Simulation summary

* Al adatom on V(110): transition-state theory on r²SCAN+rVV10 with PBEsol's prefactor (remark: this method missed its lab check on barriers; the slab's magnetism may be an artefact; only a scale, as the barrier is under 3 kT) per-path rate constant for hopping in the lowest-barrier direction at 250 °C 2.4e+11 s⁻¹, per-path rate constant for hopping in the lowest-barrier direction at 400 °C 4.2e+11 s⁻¹
* niobium arsenide (I4₁md, #109), free-standing (112) nanofilm (thickness 1.13 nm), 10 atomic layers thick, different top and bottom surfaces, ordered adsorption of O (3.2 atoms/nm²) on the Nb-terminated top only, conduction along [11̄0] at 300 K: RPBE on rescaled r²SCAN geometries (remark: not checked against measurements; functionals differ widely on its moments) width-normalised ballistic conductance for a chemical potential shift of -0.2 eV 1.15 G₀/nm, width-normalised ballistic conductance for a chemical potential shift of -0.1 eV 1.32 G₀/nm, width-normalised ballistic conductance for a chemical potential shift of +0.1 eV 2.03 G₀/nm, width-normalised ballistic conductance for a chemical potential shift of +0.2 eV 2.83 G₀/nm